formula  space group  system  method  remark  result
magnesium palladium oxide MgPd₃O₆  Cmmm, orthorhombic  Li replacing Mg, 1 in 4  r2SCAN  -  lattice parameter a 7.104 angstrom; cell parameter along the b axis 9.944 angstrom; unit-cell edge length c 3.095 angstrom; average distance from the dopant site to its 8 nearest neighbors 2.322 angstrom; change in average atomic volume -0.256 %
intermetallic CaMg₂Cu₂  I4/mmm, tetragonal  -  PET-MAD-S 1.6 (machine-learned potential)  -  formation energy -0.07 eV atom⁻¹
niobium tungsten molybdenum telluride NbWMo₂Te₈  P6̄m2, hexagonal  As replacing Te (site 4 of 4), 1 in 32  r2SCAN  doubtful: the cells may differ in a second way, such as a distortion that only some of them made, so their differences needn't come from the stated change  D(E) averaged from about 0.4 eV below to about 0.4 eV above E_F 0.363 states/eV per atom
CdSiN₂  I4̄2d, tetragonal  Sb replacing Si, 1 in 8  mBEEF  -  calculated maximum gap around the Fermi energy 1.683 eV; calculated E_LUMO − E_HOMO 0.000 eV
silver copper tin telluride Ag₂CuSnTe₄  I4̄2m, tetragonal  -  r2SCAN  -  softest optical mode frequency at q = 0 (negative if unstable) 44.19 cm⁻¹
GaBiTe2  R-3m  P substituting for Te, 1 in 14  r²SCAN+rVV10+SOC  doubtful  substitutional energy 0.76 eV
Ga₆P₄AsSb  Pm, monoclinic  neutral Sb-on-P antisite (site 1 of 4), 24-atom cell, from the pure elements  r2SCAN  -  defect formation enthalpy ΔH_f 0.97 eV
Au2GaSb  I-42d  (110) surface, 9.6 Å film  PBEsol  doubtful: the cell's symmetry or starting geometry may have kept it from a lower structure  surface energy γ 0.53 J/m²